At the GGA-PBEsol level, Gd_Ba (site 1 of 2) in TiBaO3 (space group C222_1) (1 in 6) shows a substitution energy of 0.06 eV.
According to GGA-PBEsol, a (11-20) slab of GaNiMgSr (space group R3m) (8.5 Å film) has a workfunction of 3.31 eV.
According to DFT-LDA, Co_Li^{0} in CoZrLiGe (space group F-43m) (32-atom cell, from the pure elements) has a ΔEf of 1.15 eV.
At the r²SCAN level, a (1 1 0) slab of Mo2W3Nb (space group Imma) (4.0 Å film) shows a surface energy σ of 3.31 J m-2.
At the PBEsol+SOC level, Bi_S in orthorhombic SiS2 (space group Ibam) (1 in 32) shows a total magnetic moment per cell of 0.956 Bohr magnetons, a maximum local spin moment of 0.339 Bohr magnetons and a magnitude of the largest atomic orbital magnetic moment of 0.054 Bohr magnetons.
At the SevenNet-0 (machine-learned potential) level, Ga3NiCo2 (space group P-3m1) shows an elastic stiffness c44 of 39.42 GPa, a Poisson's ratio (Voigt–Reuss–Hill average) of 0.380, an isotropic aggregate VP of 5.141 km/s, a vt (polycrystal) of 2.261 km/s and a Debye temperature from elastic constants of 331.4 K.
At the GGA-PBEsol level, Se_As (site 2 of 2) in Ga7P3As4 (space group R3) (1 in 8) shows a computed largest spacing between adjacent energy levels near the Fermi level of 0.872 eV and a computed HOMO-LUMO gap of 0.000 eV.
According to HISS, Ir5Ta3 (space group Cmmm) has an electronic density of states near the Fermi level (within about 0.4 eV) of 0.455 states/eV per atom.